Computed values

BEEF-vdW gives ordered Ti2CGe0.5Sn0.5 [P-6m2] a density of states within about 0.2 eV of the Fermi level of 0.442 states/eV per atom. HSE12s gives CaNiPdSi2 [I-4m2] a density of states within about 0.2 eV of the Fermi level of 0.451 states/eV per atom, a shear modulus (Hill average) of 49.24 GPa, a Young's modulus (Hill average) of 129.1 GPa, an elastic constant C11 of 174.6 GPa, an elastic constant C12 of 62.49 GPa and an elastic constant C13 of 92.75 GPa. r2SCAN+rVV10 predicts that MnCo2Al4 [R-3m] (remark: not the ground state) has a density of states within about 0.2 eV of the Fermi level of 0.363 states/eV per atom, a spin polarisation near the Fermi level of -28.10 % and a largest spin moment on one atom of 3.255 μB. optB88-vdW predicts that PdF3 (palladium(II,IV) fluoride) [R-3c] (+5.4% shear strain between [1-100] and [11-20]) has a density of states within about 0.2 eV of the Fermi level of 0.737 states/eV per atom, an energy relative to the unstrained cell of 1.975 meV/atom and a shear stress of 1.085 GPa. r2SCAN meta-GGA predicts that TiMoCN [R-3m] (on the lattice of TiNbCN) has a density of states within about 0.2 eV of the Fermi level of 0.537 states/eV per atom. HISS gives CuGeAs2 [I-42d] a density of states within about 0.2 eV of the Fermi level of 0.400 states/eV per atom. DFT (PBEsol) gives ZrTi2CuN [P4/mmm] a density of states within about 0.2 eV of the Fermi level of 0.795 states/eV per atom, a shear modulus (Hill average) of 93.22 GPa, a Young's modulus (Hill average) of 237.3 GPa, an elastic constant C11 of 344.1 GPa, an elastic constant C12 of 99.61 GPa and an elastic constant C13 of 77.98 GPa. rSCAN predicts that Ti3InSi2 [P4/mmm] has a density of states within about 0.2 eV of the Fermi level of 0.584 states/eV per atom. DFT (PBEsol) gives AlB3NAs3 [Pm] a density of states within about 0.2 eV of the Fermi level of 0.235 states/eV per atom. rSCAN predicts that MgAg4Sn [F-43m] (on the lattice of MgCu4Sn) has a density of states within about 0.2 eV of the Fermi level of 0.124 states/eV per atom. WC predicts that Ti2NbAl5 [Pmm2] has a density of states within about 0.2 eV of the Fermi level of 0.502 states/eV per atom. HSE06 hybrid DFT gives TaNbInC [P-6m2] a density of states within about 0.2 eV of the Fermi level of 0.338 states/eV per atom, a shear modulus (Hill average) of 117.9 GPa, a Young's modulus (Hill average) of 291.8 GPa, an elastic constant C11 of 338.9 GPa, an elastic constant C12 of 84.92 GPa and an elastic constant C13 of 127.0 GPa. mBEEF predicts that Ti6CoSe2 [P-62m] has a density of states within about 0.2 eV of the Fermi level of 0.646 states/eV per atom. DFT (PBEsol) gives C3Si5 [R3m] a density of states within about 0.2 eV of the Fermi level of 0.197 states/eV per atom. HSE12s predicts that LaFeSi3 [I4mm] has a density of states within about 0.2 eV of the Fermi level of 0.311 states/eV per atom, a shear modulus (Hill average) of 76.49 GPa, a Young's modulus (Hill average) of 190.6 GPa, an elastic constant C11 of 218.3 GPa, an elastic constant C12 of 72.94 GPa and an elastic constant C13 of 78.85 GPa. BEEF-vdW gives ScTiFe4 [F-43m] (remark: doubtful) a density of states within about 0.2 eV of the Fermi level of 0.702 states/eV per atom, a spin polarisation near the Fermi level of 8.86 % and a largest spin moment on one atom of 2.000 μB.